DFT results

r²SCAN run on Ru₅Zr₂SiB₂ (space group P4/mbm, tetragonal) finished: bulk modulus = 261 GPa
r²SCAN run on InTcHf₂ (space group P4/mmm, tetragonal) finished: bulk modulus = 142 GPa
r²SCAN run on Al₃NiHf₂ (space group R-3m, rhombohedral) finished: bulk modulus = 140 GPa
r²SCAN run on AlZr₂ (space group I4/mcm, tetragonal) finished: bulk modulus = 104 GPa
r²SCAN run on Ta2VO6 (space group P42/mnm) finished: bulk modulus = 209 GPa
r²SCAN run on half-Heusler PtScSb finished: bulk modulus = 124 GPa
r2SCAN+rVV10 run on NbTa₂Te₆ (space group C2/m, monoclinic) finished: bulk modulus = 40 GPa
r²SCAN run on HfPtZn2 (space group Cmcm) finished: bulk modulus = 144 GPa
r²SCAN run on V₃C₂ (space group Cmcm, orthorhombic) finished: bulk modulus = 288 GPa
r²SCAN run on Ta₂Ba₃O₈ (space group R-3m, rhombohedral) finished: bulk modulus = 75 GPa
r²SCAN run on Bi₂Al₂Y₅ (space group Cmce, orthorhombic) finished: bulk modulus = 61 GPa
r²SCAN run on Ti2Si (space group I4/mcm) finished: bulk modulus = 149 GPa
r²SCAN run on Fe₄ZrSi₂ (space group Pnnm, orthorhombic) finished: bulk modulus = 149 GPa
r²SCAN run on Ga₃CuAs₂Te₂ (space group P-4m2, tetragonal) finished: bulk modulus = 65 GPa
r²SCAN run on double perovskite barium indium tantalate finished: bulk modulus = 160 GPa
r2SCAN+U run on La2ZnNiO6 (space group R-3) finished: bulk modulus = 175 GPa
r²SCAN run on Fe₂HfSi₂ (space group Pbcm, orthorhombic) finished: bulk modulus = 171 GPa
r²SCAN run on lithium hexafluorohafnate (space group P-31m, trigonal) finished: bulk modulus = 67 GPa
r²SCAN run on Ti₃Sc₅N₈ (space group R-3m, rhombohedral) finished: bulk modulus = 243 GPa
r²SCAN run on GaMn₃Cr₂ (space group P-3m1, trigonal) finished: bulk modulus = 86 GPa
r²SCAN run on Nb₆HgTe₈ (space group P-3, trigonal) finished: bulk modulus = 65 GPa
r²SCAN run on AuCu3-type YSn3 (space group Pm-3m) finished: bulk modulus = 63 GPa
r²SCAN run on L10 AuAg (space group P4/mmm, tetragonal) finished: bulk modulus = 128 GPa
r²SCAN run on VLaN₃ (space group P1, triclinic) finished: bulk modulus = 130 GPa